Calculated properties

Within N12, ordered K0.25Rb0.75LiTe (#107) ((001) biaxial strain, ε = -1.5%) is found to have an effective mass of electrons of 0.23 m_0.
C5H8Se3 (#15) (lattice fixed to that of C5H8Te3) was studied in rVV10, where its effective mass of electrons equals 2.26 m_0.